## monoclinic O2Zr, Ge-Sc pair (GeZr–ScZr), charge 0, spin 1/2, about C1 symmetry, nucleus: Zr with 7 O at 2.08 to 2.22 Å, 3.17 Å from the atom with the most spin
HSE06 results
remark: a lower, rearranged state exists; the isotropic part is numerically unsure by about 3 MHz; the isotropic part lacks core polarization
principal ⁹¹Zr hyperfine value (smallest in size): 5.02 MHz
principal ⁹¹Zr hyperfine value (middle in size): 5.39 MHz
principal ⁹¹Zr hyperfine value (largest in size): 5.94 MHz